DFT results

r2SCAN ΔSCF on r2SCAN+rVV10 geometries predicts that a surface O atom (bonded to 2 H and Hf; donating an H bond to O; 0.4 Å above the adsorbate-free surface's top heavy atom) beside reacted EtCOOH (split into C3H5O2 (on Hf) and H (on O)) on hydroxylated monoclinic HfO2 (-111) facet with 2.3 terminal OH and 2.3 μ-OH groups per nm² (0.76 nm⁻² coverage) (remark: its lab check passed, but had no case like this; other products may be lower) has a core-level O 1s binding energy (from the vacuum level of the adsorbate-free surface, calibrated to one measured line) of 538.47 eV, a core-level O 1s binding-energy shift (relative to the substrate's own line) of 3.27 eV, an initial-state part of the O 1s shift (relative to the substrate's own line) of 1.34 eV and a final-state (screening) part of the O 1s shift (relative to the substrate's own line) of 1.93 eV. PBEsol ΔSCF on r2SCAN+rVV10 geometries gives a surface O atom (bonded to 2 Si, and to Hf of the adsorbate; 1.5 Å below the adsorbate-free surface's top heavy atom; one of 2 alike) beside intact adsorbed HfBr4 on amorphous SiO2 surface with Si-CH3 species at an areal density of 4.1 nm⁻² (0.69 nm⁻² coverage) (remark: its lab check passed, but had no case like this; one small patch, and a learned potential made the glass) a core-level O 1s binding energy (from the vacuum level of the adsorbate-free surface, calibrated to one measured line) of 537.76 eV and a core-level O 1s binding-energy shift (relative to the substrate's own line) of 0.45 eV. PBEsol ΔSCF on r2SCAN+rVV10 geometries predicts that an O atom (bonded to 3 Ru of the surface; one of 2 alike) of reacted O2 (split into 2 × O (on Ru)) on clean Ru(0001) (0.99 nm⁻² coverage) (remark: other products may be lower) has a core-level O 1s binding energy (from the Fermi level, calibrated to one measured line) of 530.49 eV. PBEsol ΔSCF on r2SCAN+rVV10 geometries gives a surface O atom (bonded to H and 3 Mg, and to Hf of the adsorbate; donating an H bond to Cl; 0.2 Å above the adsorbate-free surface's top heavy atom; one of 3 alike) beside intact adsorbed HfCl4 on hydroxylated MgO(111) substrate with 13.1 × 10¹⁴ bridging OH groups/cm² (1.09 nm⁻² coverage) (remark: its lab check passed, but had no case like this) a core-level O 1s binding energy (from the vacuum level of the adsorbate-free surface, calibrated to one measured line) of 534.34 eV and a core-level O 1s binding-energy shift (relative to the substrate's own line) of 1.98 eV. PBEsol ΔSCF on r2SCAN geometries gives an O atom (bonded to 3 Hf at 2.00 to 2.12 Å; 4.4 Å into the monoclinic HfO2(010) from the electrode's outer plane) in a stack of monoclinic HfO2(010) between TiN(001) electrodes with 7.5 more O per nm² (remark: atoms' shifts narrowly missed their lab check; one small model of the interface; the oxide's binding energies are probably too high) a core-level O 1s binding energy (from the Fermi level, calibrated to one measured line) of 530.42 eV. r2SCAN ΔSCF on r2SCAN+rVV10 geometries gives an O atom (bonded to Mo) of intact adsorbed MoO2Cl2 on bare RuAl(110) (coverage 1.00 per nm²) (remark: its lab check passed, but had no case like this; partly dissociated, with a bond stretched by over 18%; at best metastable, as a reacted form is lower) a core-level O 1s binding energy (from the Fermi level, calibrated to one measured line) of 529.99 eV. r2SCAN ΔSCF gives an O atom (bonded to 4 Zr at 2.16 to 2.46 Å; 2.8 Å from the defect's centre; 4.4 Å into the monoclinic ZrO2(010) from the electrode's outer plane) at Cl on O's site (2.1 Å into the monoclinic ZrO2(010) from the electrode's outer plane) in a stack of TiN(001)/monoclinic ZrO2(010)/TiN(001) capacitor with excess oxygen (5.5 atoms/nm²) (remark: atoms' shifts narrowly missed their lab check; one small model of the interface; the oxide's binding energies are probably too high) a core-level O 1s binding energy (from the Fermi level, calibrated to one measured line) of 530.55 eV. r2SCAN ΔSCF on r2SCAN+rVV10 geometries predicts that a surface O atom (bonded to 2 Al, and to Hf of the adsorbate; accepting an H bond from O; level with the adsorbate-free surface's top heavy atom) beside the adsorbed product of the step O-H* + HfI4 → O-HfI3* + HI on α-Al2O3 (0001) (hydroxylated, bridging OH: 15.3 nm⁻²) (0.73 nm⁻² coverage) (remark: its lab check passed, but had no case like this; the product may have lower forms) has a core-level O 1s binding energy (from the vacuum level of the adsorbate-free surface, calibrated to one measured line) of 534.13 eV, a core-level O 1s binding-energy shift (relative to the substrate's own line) of -0.12 eV, an initial-state part of the O 1s shift (relative to the substrate's own line) of 0.28 eV and a final-state (screening) part of the O 1s shift (relative to the substrate's own line) of -0.40 eV. PBEsol ΔSCF on r2SCAN+rVV10 geometries gives a surface O atom (bonded to 2 Zn, and to Si of the adsorbate; 0.1 Å above the adsorbate-free surface's top heavy atom) beside reacted SiH2I2 (split into H2ISi (on O) and I (on Zn)) on bare amorphous InGaZnO4 (coverage 0.86 per nm²) (remark: its lab check passed, but had no case like this; one small patch, and a learned potential made the glass; other products may be lower) a core-level O 1s binding energy (from the vacuum level of the adsorbate-free surface, calibrated to one measured line) of 537.21 eV and a core-level O 1s binding-energy shift (relative to the substrate's own line) of 1.13 eV. RPBE ΔSCF on r2SCAN+rVV10 geometries predicts that an O atom (bonded to C; O-C 1.15 Å) of intact adsorbed W(CO)6 on clean (100) surface of TiN (0.86 nm⁻² coverage) (remark: its lab check passed, but had no case like this; a charge-transfer final state, so the main line may lie higher) has a core-level O 1s binding energy (from the Fermi level, calibrated to one measured line) of 533.00 eV. PBEsol ΔSCF on r2SCAN+rVV10 geometries predicts that an O atom (bonded to 2 O) of intact adsorbed O3 on clean (110) surface of NiAl (1.08 nm⁻² coverage) (remark: its lab check passed, but had no case like this; at best metastable, as a reacted form is lower) has a core-level O 1s binding energy (from the Fermi level, calibrated to one measured line) of 532.10 eV. HSE06 ΔSCF on r2SCAN+rVV10 geometries predicts that an O atom (in ClMoO2; bonded to Mo) of reacted MoO2Cl2 (split into ClMoO2 (on F, O and Zn) and Cl (on Zn)) on fluorinated wurtzite ZnO(10-10), with 11.9 F per nm² (0.75 nm⁻² coverage) (remark: its lab check passed, but had no case like this; the surface is metastable, as it has a lower form; other products may be lower; less sure, as electrons probably drifted into a level that the hole pulls down) has a core-level O 1s binding energy (from the vacuum level of the adsorbate-free surface, calibrated to one measured line) of 538.17 eV and a core-level O 1s binding-energy shift (relative to the substrate's own line) of 0.93 eV. PBEsol ΔSCF on r2SCAN+rVV10 geometries gives an O atom (in CH3O3S; bonded to S; accepting an H bond from O) of reacted MeSO3H (split into CH3O3S (on Zr) and H (on O)) on OH-terminated m-ZrO2(-111) (4.5 bridging OH nm⁻²) (0.75 nm⁻² coverage) (remark: its lab check passed, but had no case like this; other products may be lower) a core-level O 1s binding energy (from the vacuum level of the adsorbate-free surface, calibrated to one measured line) of 537.04 eV and a core-level O 1s binding-energy shift (relative to the substrate's own line) of 2.21 eV. r2SCAN ΔSCF on r2SCAN+rVV10 geometries predicts that an O atom (bonded to 3 Co of the surface; one of 2 alike) of reacted O2 (split into 2 × O (on Co)) on clean Co(0001) (1.19 nm⁻² coverage) (remark: other products may be lower) has a core-level O 1s binding energy (from the Fermi level, calibrated to one measured line) of 529.20 eV. r2SCAN ΔSCF on r2SCAN+rVV10 geometries gives an O atom (in C2H4O; bonded to C, and to Si of the surface; accepting an H bond from N) of reacted MeCHO (turned into C2H6NO (with NH2 from the slab, on Si)) on β-Si3N4(0001) with 6.0 NH2 and 6.0 NH per nm² (coverage 0.67 per nm²) (remark: its lab check passed, but had no case like this; other products may be lower) a core-level O 1s binding energy (from the vacuum level of the adsorbate-free surface, calibrated to one measured line) of 535.35 eV. PBEsol ΔSCF on r2SCAN geometries gives an O atom (bonded to 4 Hf at 2.07 to 2.37 Å; 3.1 Å into the amorphous HfO2 from the electrode's outer plane) in a stack of Pt(111)/a-HfO2/Pt(111) (remark: atoms' shifts narrowly missed their lab check; one small model of the interface; the stack has a lower, rebuilt form; the oxide's binding energies are probably too high) a core-level O 1s binding energy (from the Fermi level, calibrated to one measured line) of 530.00 eV.